Calculated properties

1. the reaction RuO(CH2CHCHCH2)* → RuO* + CH2CHCHCH2* on Ru(0001): rev-vdW-DF2 Ru-C distance in the transition state (breaking bond) 3.06 Å, magnitude of the transition state's imaginary frequency (rigid slab) 30 cm-1, net Bader charge on the adsorbate in the transition state -0.49 e, zero-point correction to the forward barrier -0.04 eV